Calculated properties

## rhombohedral NbPC in R-3m
rev-vdW-DF2 results
ρ: 5.750 g cm⁻³
mean NN distance: 2.279 Å
lattice parameter a: 2.766 Å
cell parameter along the c axis: 35.55 Å
mean Nb-site bond distance (CN = 15): 2.729 Å